Simulation summary

the reaction NiCl2* → NiCl* + Cl* on Al-terminated Ni2Al3(10-11) / harmonic transition-state theory on r²SCAN+rVV10//rev-vdW-DF2 (remark: the same calculation in rev-vdW-DF2 missed its lab check on barriers; it probably has a faster way to split) / decadic logarithm of the forward rate coefficient in s⁻¹ at 200 °C: 10.4 / decadic logarithm of the forward rate coefficient in s⁻¹ at 300 °C: 10.8 / decadic logarithm of the forward rate coefficient in s⁻¹ at 400 °C: 11.0 / 300 °C reverse rate constant per site at unit coverages, log10(k/s⁻¹): 9.4 / log10 of the reactive sticking probability at 300 °C: 0.0
the reaction AlClI* → AlCl* + I* on Al-terminated NiAl(100) / rev-vdW-DF2 (remark: the saddle is mainly another motion than the bond's breaking) / transition-state Al–I bond length for the bond being broken: 2.90 Å / ν_imag of the transition state (magnitude, slab frozen): 11 1/cm / net Bader charge of the adsorbate at the transition state: -0.85 e / E_ZPE(TS) − E_ZPE(IS): 0.00 eV
dissociation of adsorbed SiH₃CH₃ into adsorbed SiH₂CH₃ and H on Ni/Si-terminated NiSi(111) with 6.9 preadsorbed Cl atoms per nm², 1.16 nm² cell / harmonic transition-state theory on r²SCAN+rVV10//rev-vdW-DF2 (remark: the same calculation in rev-vdW-DF2 missed its lab check on clean surfaces' barriers; the saddle has no imaginary mode on a rigid slab; the surface itself rearranges; any barrier to entering the layer is left out) / log10 γ (reaction probability per gas-phase collision with the surface, no blocking by the layer, 300 °C): -0.9
LiF (lithium fluoride) (Fm-3m, No. 225), in tension along [111], other stresses relaxed / GGA-PBEsol / Cauchy stress at 15% tensile strain: 19.5 GPa
Ir (iridium) (Fm-3m, No. 225), brittle cleavage parallel to the (110) crystallographic plane, with a stepped cut in a cell of 2.72 × 7.69 Å / r²SCAN+rVV10 on r²SCAN geometries (remark: not checked against measurements; r2SCAN probably overstates the clean faces' magnetism) / relaxed W_sep (two-surface total, lowest-energy r2SCAN geometry found): 7.14 J/m^2
surface reaction ZrBr₄* + H* ⟶ ZrBr₃* + HBr* over a ZrSi₂(021) slab with Si termination, in the c < a < b axis setting / harmonic transition-state theory on r²SCAN+rVV10//rev-vdW-DF2 (remark: the same calculation in rev-vdW-DF2 missed its lab check on barriers; the path's real top is probably higher; only an estimate, as no saddle converged) / common logarithm of the rate constant of the forward reaction in s⁻¹ per site, at 200 °C and unit coverages: -9.8 / common logarithm of the rate constant of the forward reaction in s⁻¹ per site, at 300 °C and unit coverages: -5.7 / common logarithm of the rate constant of the forward reaction in s⁻¹ per site, at 400 °C and unit coverages: -2.8 / 300 °C reverse rate constant per site at unit coverages, log10(k/s⁻¹): 4.7
gaseous Ti2(C8H14NO2)2(OiPr)6 in the saturated vapor over solid Ti2(C8H14NO2)2(OiPr)6 (C8H14NO2 has SMILES COCCN=C(C)C=C(C)[O-]), molecular crystal, space group P-1, 1 formula unit per primitive cell, hypothetical packing copied from the Zr analogue / PBE0-D4//rev-vdW-DF2 (remark: the same calculation in rev-vdW-DF2 missed its lab check on differences between like compounds; melting and decomposition are ignored; this method overstates metal-organics' vapor pressures, on average over tenfold; a very soft mode may overstate the entropy and pressure) / molar fraction at a saturation vapour pressure of 1 Torr: 1.4e-11
amorphous In-Ga-Zn-O (In:Ga:Zn = 3:2:1), Ga atom (bonded to 4 O; to 5 O without the defect; 3.04 Å from the defect) at interstitial H (charge +1; as a hydroxyl; nearest metals Ga at 2.3 Å, Zn at 2.5 Å, Ga at 2.7 Å, In at 2.7 Å and Ga at 3.0 Å) / HSE06 on r²SCAN geometries (remark: such values missed their lab check; a learned potential made the glass; the sign means little, as η is near 1) / ⁷¹Ga quadrupole coupling constant (C_Q): -16.8 MHz
P63mc GaN containing 2.7×10²¹ cm⁻³ of Sc_Ga substitutional defects (6.25% of Ga sites), periodic array of neutral dopants, at the undoped r2SCAN lattice, no spin-orbit coupling / HSE06 on r²SCAN geometries (remark: not checked against measurements) / electron–dopant scattering potential (rms matrix element × cell volume) for states 0.61 Å⁻¹ apart and 1.21 eV from the band edge: 7 eV Å³
an extra W atom in amorphous W64B20N16, relaxed from the largest voids, mean over sites / RPBE on r²SCAN geometries (remark: the same calculation in r2SCAN missed its lab check; a learned potential made the glass; other atoms move most in some hops; single hops understate the barrier to diffusion) / activation energy of the lowest-barrier elementary jump: 2.26 eV / dissolution energy at the saddle point of the lowest-barrier hop, relative to bulk W: 2.97 eV
tetragonal germanium dioxide, Cd_Ge, charge -1, spin 1/2, about D2h symmetry, nucleus: Cd with 6 O at 2.07 to 2.11 Å, part of the defect and with the most spin / r²SCAN on HSE06 geometries / spin density integrated over the atom's Voronoi cell: 0.184 electrons
m-HfO₂(-111) surface, modified from bare by replacing O with 2 F (3.1 nm⁻²), recoil ejection of HfF from the surface, kick along the outward normal to the group HfF as a whole with ligands that it shared with its neighbours, which has 4 Hf-O, 2 Hf-F and 1 F-Hf bonds to the surface and whose Hf lies 1.78 Å below the highest atom, 1.31 nm² cell at 0 K / RPBE on r²SCAN geometries (remark: not checked against measurements) / energy required to fully detach neutral HfF without re-optimisation of either fragment: 19.07 eV
step cyclo[CH(CH₃)CH₂N(CH₃)₂SiO]* → SiN(CH₂CH(CH₃)(O))(CH₃)₂* on the Ni(111) slab / r²SCAN+rVV10//rev-vdW-DF2 (remark: the same calculation in rev-vdW-DF2 missed its lab check) / reaction barrier measured from the adsorbed reactant: 1.17 eV
4H-silicon carbide, Hᵢ-V_C, on the quasi-cubic site of C, net spin 1 μB at charge 0 and 0 μB at charge -1 / HISS / generalized coordinate change ΔQ, charge states 0/-1: 2.21 amu^½ Å / maximum atomic displacement between charge states 0 and -1: 0.29 Å
wurtzite ZnS with Ca on 8.33% of the cation sites, stress-free, one quasi-random Zn44Ca4S48 cell / r²SCAN (remark: not checked against measurements) / ε11^S (static, ⊥ c): 8.33 / static dielectric constant along c at fixed strain: 9.17 / high-frequency dielectric constant perpendicular to the c axis: 5.22 / ion-clamped dielectric constant parallel to c: 5.31
Si–N bond cleavage in Si(NH₂)₂F-NHSiH₃ (a silicon nitride cluster model) by HF₂⁻ with NH₄⁺ in aqueous solution, 3 further explicit waters, etchant at 1 mol/L, its parts already together, associative path / r²SCAN-D4/SMD//B3LYP-D4 (remark: this method missed its lab check) / ΔG(isolated reactants → H-transfer TS4) at 25 °C: -61.6 kJ/mol / relative Gibbs energy of intermediate 4 (adduct, 25 °C, separated reactants taken as zero): -75.8 kJ/mol / ΔG(TS5) vs. separated reactants (H transfer, 25 °C): -42.9 kJ/mol / relative Gibbs energy of intermediate 5 (adduct, 25 °C, separated reactants = 0): -64.6 kJ/mol / ΔG(isolated reactants → TS6) at 25 °C with the Si-N bond breaking in TS6: -38.7 kJ/mol
ZB gallium arsenide, Si_Ga-O_As, in its lowest form at each charge / HSE / P_min (q = +2, EF at VBM), lowest principal value of the elastic dipole tensor Pij (P > 0 for expansion): -8.1 eV / intermediate principal value of the elastic dipole tensor (positive = expansive) for charge state +2, Fermi level at the VBM: 2.4 eV / P1 in the +2 charge state for EF = Ev (elastic dipole principal values ordered P1 ≥ P2 ≥ P3, positive for dilatation of the crystal): 3.2 eV
2H-WS2 (P63/mmc) with Te on 1% of the S sites (3.7×10²⁰ cm⁻³), bulk layered crystal, periodic array of neutral dopants, at the undoped r2SCAN+rVV10 lattice, no spin-orbit coupling / r²SCAN on r²SCAN+rVV10 geometries (remark: not checked against measurements) / ΔEV on doping (host-core aligned): 0.002 eV / band-unfolding weight of the VBM state: 100 % / tellurium character of the valence band edge: 0.3 % / ΔE_CBM (doped minus undoped, host cores aligned): -0.015 eV / Bloch character retained by the conduction band edge: 98 % / Te contribution to the conduction band minimum: 0.8 %
isolated Cu adatom on Al(111) with 25% Ag in the top layer / transition-state theory on r²SCAN+rVV10 (remark: not checked against measurements; the added element's arrangement is assumed; the prefactor is assumed, and may be tenfold off) / exchange rate per path with a surface atom at 25 °C: 15000 s⁻¹ / exchange rate per path with a surface atom at 100 °C: 680000 s⁻¹ / exchange rate per path with a surface atom at 250 °C: 5.3e+07 s⁻¹ / exchange rate per path with a surface atom at 400 °C: 6e+08 s⁻¹
a-InGaO (In:Ga = 1:1), O atom (bonded to 2 In and 1 Ga at 1.97 to 2.06 Å), defect-free, quenched sample 5 / r²SCAN (remark: such values missed their lab check; a learned potential made the glass) / ¹⁷O quadrupolar coupling constant C_Q: 4.11 MHz / EFG asymmetry parameter η: 0.71
IrSi (Pnma), Br trapped at a vacancy of Si, Br next to 6 Ir and 4 Si, including the vacancy's formation, Br taken from Br2 gas, removed Si referred to the pure element / r²SCAN (remark: not checked against measurements) / solution energy E_sol excluding zero-point energy: 4.04 eV / E_sol (with ZPE): 4.06 eV
hexagonal GaN, Tc on Ga's site, charge +2, spin 1, about C3v symmetry, nucleus: N with 1 Tc at 1.90 Å and 3 Ga at 2.02 to 2.04 Å, 1.9 Å from the atom with the most spin, mean of 3 alike / r²SCAN on HSE06 geometries / ¹⁴N quadrupole coupling constant e²qQ/h: 0.54 MHz / spin density integrated over the atom's Voronoi cell: 0.079 electrons
amorphous gallium zinc oxide (Ga:Zn = 1:5 in atomic ratio) with interstitial oxygen, at a site where it rests at charge 0 as a peroxide ion, with O bonded to Zn at 1.93 Å, Zn at 2.08 Å, and O bonded to Zn at 1.94 Å, Zn at 1.98 Å / HISS (remark: a learned potential made the glass; not checked against measurements, and a related check on crystals missed; a single hole may be bound too weakly; one site in one model; includes a lasting rearrangement of the glass; a lower form of another sort isn't counted) / (-2/-1) defect level above the top of the valence band: 0.81 eV
fluorinated (-111) surface of monoclinic ZrO₂ with 18.0 F atoms per nm², ligand transfer F* + Al(C2H5)3 → C2H5* + AlF(C2H5)2, which hands C2H5 to a top Zr atom (originally bonded to 5 F and 3 O), 1.33 nm² cell / r²SCAN+rVV10 (remark: the starting site has a lower form; the surface is metastable, as it has a lower form) / C-Zr separation at the saddle point (bond formed in the reaction): 2.38 Å / Al-F separation at the saddle point (bond formed in the reaction): 1.76 Å / Al-C separation at the saddle point (bond broken in the reaction): 2.48 Å / F-Zr separation at the saddle point (bond broken in the reaction): 2.14 Å / lower bound on ν‡, the imaginary frequency at the saddle point: 77 1/cm
polar orthorhombic (Pca21) ZrO2 with In on 6.25% of the cation sites and compensating vacancies on 1.56% of the O sites, (001) film at -2% biaxial strain, one quasi-random Zr30In2O63 cell, uniform polarization reversal with the polar and spacer layers swapping roles / r²SCAN+rVV10 (remark: this method missed its lab check; real films switch at far lower fields) / intrinsic coercive field from the maximum slope of the switching path, forward: 8.3 MV/cm / intrinsic coercive field from max. dE/dP along the path, backward switching: 7.5 MV/cm
zinc-blende indium arsenide (F-43m, No. 216), H_As, neutral, H relaxed off the site, like an interstitial beside a vacancy / GGA-PBEsol (remark: from a small supercell, whose images affect the defect strongly) / H–In distance for the 2 nearest In atoms among the neighbors of H and of its initial site: 2.04 Å / d(H–In) for the 3rd–4th closest In atoms among the neighbours of H and of its original site: 3.30 Å
wurtzite aluminum nitride, K_Al, net spin 0 μB at charge +2 and 1 μB at charge +1 / r²SCAN (remark: the spin is unsure; may be a broken-symmetry spin state; this method missed its lab check) / (+1/+2) defect level above the top of the valence band: 0.16 eV / (+1/+2) defect level below the bottom of the conduction band: 4.75 eV
Si(100)-(2×1):F with F–Si–Si–F dimers, Si atom (in H8NSi3; bonded to 2 H and N, and to F of the surface) of reacted trisilylamine (split into FH8NSi3 (with F from the slab, with no bond to the surface) and H (on Si)), coverage 0.85 per nm² / HSE06 ΔSCF on r²SCAN+rVV10 geometries (remark: its lab check passed, but had no case like this; other products may be lower) / Si 2p3/2 binding energy (referenced to the vacuum level of the adsorbate-free surface, calibrated to one measured line): 107.76 eV / Si 2p3/2 chemical shift referenced to the substrate's own Si 2p3/2 line: 2.04 eV
Ni(cyclo[CCHCHCHCH]) adsorbed on Si-terminated NiSi2(111) precovered with 15.6 Ni per nm², 1.15 nm² cell / optB88-vdW//rev-vdW-DF2 (remark: the same calculation in rev-vdW-DF2 missed its lab check on clean surfaces; an adsorbed state may be short-lived; it binds differently on the clean surface) / adsorption energy difference from the bare surface (positive if weaker): 0.52 eV
antipolar orthorhombic (Pbca) ZrO2 with S on 1.56% of the anion sites, stress-free, Zr32O63S cell / r²SCAN+rVV10 / average Bader charge of Zr: 2.68 e / average Bader charge of O: -1.34 e / average Bader charge of S: -1.13 e
α-alumina (R-3c, No. 167), Mn_Al, charge +1, spin 3/2, about C3 symmetry, nucleus: Al with 6 O at 1.85 to 1.97 Å, 3.49 Å from the atom with the most spin, mean of 3 alike / r²SCAN on HSE06 geometries (remark: the sign means little, as η is near 1) / ²⁷Al quadrupolar coupling constant: 2.24 MHz
complex of hydrogen with silicon-site boron close to where HfO₂ meets (001)-oriented Si, 3.1 Å into the Si from interface 1, the upper (001) face of Si against HfO2 / HISS (remark: one site in one model; not checked against measurements) / Eb(H) at constant q = -1 (vs. free H atom, Eb > 0 means bound): 1.07 eV